{"formula": "amorphous HfO2 with 6.7 F per nm²", "case": "reaction Hf(C2H5)2* + F* + C2H6(g) → Hf(C2H5)3* + HF(g) at a top Hf atom (originally bonded to 5 F and 1 O), 1.19 nm² cell", "xc": "HSE06-D3(BJ)//r²SCAN+rVV10", "remark": "not checked against measurements; a state may be metastable; one patch of a glass that a learned potential made; the surface is metastable, as it has a lower form", "reaction energy of the ligand's uptake [eV]": 2.67}
{"formula": "(01-12) face of α-AlF3 after addition of one AlF3 formula unit", "case": "reaction Al(hfac)* + F* + Hhfac(g) → Al(hfac)2* + HF(g) at the added Al atom (originally bonded to 5 F), surface area of 1.92 nm² per cell", "xc": "RPBE//r²SCAN+rVV10", "remark": "not checked against measurements; a state may be metastable; crowded by its periodic images", "reaction energy of the ligand's uptake [eV]": 0.49}
{"formula": "bare α-Al2O3(0001)", "case": "reaction Al* + H(Me2amd)(g) → Al(Me2amd)* + H* (on O) (Me2amd = N,N'-dimethylacetamidinate) at a top Al atom (originally bonded to 3 O), 1.37 nm² cell", "xc": "ωB97M-V//r²SCAN+rVV10", "remark": "not checked against measurements; a state may be metastable", "reaction energy of the ligand's uptake [eV]": -2.44}